DFT results

According to r2SCAN, hexagonal PbRh3Sn2(30-31) in P-62m has a surface energy of 1.32 J/m2. According to r2SCAN+rVV10, orthorhombic CdPrRbS3(011) in Cmcm has a surface energy of 0.52 J/m2. According to r2SCAN, hexagonal As3CV4(10-17) in P63/mmc has a surface energy of 1.72 J/m2. According to r2SCAN, cubic AcAlO3(110) in Pm-3m has a surface energy of 1.67 J/m2. At the r2SCAN+rVV10 level, monoclinic Ba2CdTe4(21-2) in Pc shows a surface energy of 0.49 J/m2. At the r2SCAN+rVV10 level, triclinic IrRh3S6(100) in P-1 shows a surface energy of 1.14 J/m2. At the r2SCAN level, the (010) surface of MgF2 in Pbcn shows a surface energy of 0.89 J/m2. According to r2SCAN+U, triclinic CuK3O3(111) in P-1 has a surface energy of 0.30 J/m2. At the r2SCAN+rVV10 level, the (0001) surface of MoAs2Te2 in R-3m shows a surface energy of 0.14 J/m2. According to r2SCAN+rVV10, the (11-23) surface of CdGa4Sb4Se in R3m has a surface energy of 0.76 J/m2. According to r2SCAN, rhombohedral B2C2Hf3(10-17) in R-3m has a surface energy of 2.19 J/m2. At the r2SCAN level, the (221) surface of RuO2 in Pa-3 shows a surface energy of 1.71 J/m2.